[LAK] SrO₄ (strontium superoxide) in C2/c, #15 (remark: doubtful: the average over energy may be far from the value at the Fermi level itself, and can even change the other way): N(E) within ~0.2 eV of EF = 1.007 states/eV per atom
[DFT-PBEsol] WC-type molybdenum phosphide, (112̄0)-plane biaxial strain: +2%, cell clamped out of plane: N(E) within ~0.2 eV of EF = 0.409 states/eV per atom, mean Fermi speed = 5.994 10⁵ m/s, E(ε) − E(0) = 20.00 meV/atom, average of the two in-plane principal stresses (tension taken as positive) = 11.04 GPa